Computed values

Lu5Pt3 (space group P63/mcm), r2SCAN structure by HSE => ρ₀λ product along a (constant mean free path approximation) 22.9 ×10⁻¹⁶ Ω m², ρ₀λ product along c (constant mean free path approximation) 12.3 ×10⁻¹⁶ Ω m², ρλ product (constant mean free path, from the direction-averaged conductivity) 17.7 ×10⁻¹⁶ Ω m²
OH-terminated amorphous HfO2 (6.7 OH nm⁻²), bis(ethylcyclopentadienyl)ruthenium adsorbed, 1.19 nm² cell by transition-state theory on optB88-vdW//r2SCAN+rVV10 (remark: not checked against measurements; crowded by its periodic images; one patch of a glass that a learned potential made) => molecular desorption activation energy from the local Arrhenius slope at 250 °C 1.43 eV, 150 °C rate constant for desorption as the intact molecule, as log10(k/s⁻¹) 0.5, 250 °C rate constant for desorption as the intact molecule, as log10(k/s⁻¹) 3.8, 350 °C rate constant for desorption as the intact molecule, as log10(k/s⁻¹) 6.0, 450 °C rate constant for desorption as the intact molecule, as log10(k/s⁻¹) 7.6